Calculated properties

Task: estimate the rev-vdW-DF2//r2SCAN+rVV10 result for the reaction O-H* + HfCl4 → O-HfCl3* + HCl at a full inhibitor layer of (dimethylamino)trimethylsilane (bound by SiMe3(NMe2) + H* → SiC3H9* + C2H7N; 3.1 per nm²) on hydroxylated (-111) surface of monoclinic HfO2 with terminal and bridging OH coverages of 2.3 and 2.3 nm⁻², respectively (surface cell area 1.31 nm²) (remark: not checked against measurements; other bonds change too).
Answer: overall energy change of reaction from isolated reactants to isolated products 0.73 eV

Q: What does HSE06-D3(BJ)//r2SCAN+rVV10 give for the reaction O-[C3H9Si]* + Co(iPr-amd)2 → O-Co(iPr-amd)* + [C3H9Si]iPr-amd (Co(iPr-amd)2 = bis(N,N'-diisopropylacetamidinato)cobalt) at a full inhibitor layer of (dimethylamino)trimethylsilane (bound by SiMe3(NMe2) + H* → SiC3H9* + C2H7N; 2.8 per nm²) on amorphous SiO2 with 4.1 OH/nm² (surface cell area 1.45 nm²) (remark: not checked against measurements; one patch of a glass that a learned potential made; the slab has a lower form)?
A: The reaction energy from the separated reactants to the adsorbed products is 1.72 eV.

Q: What does rev-vdW-DF2//r2SCAN+rVV10 give for the reaction C2H5S2* → C2H4 + HS* + S* at a full inhibitor layer of 1,2-ethanedithiol (bound by ethanedithiol → C2H5S2* + ½ H2; 3.4 per nm²) on clean TiN(100) surface (surface cell area 1.78 nm²) (remark: r2SCAN+rVV10 missed its lab check on layers' densities and losses; other bonds change too; the products may lie far above their lowest places; the reference surface relaxed to a lower form)?
A: The reaction energy ΔE, products in the adsorbed state is 0.51 eV.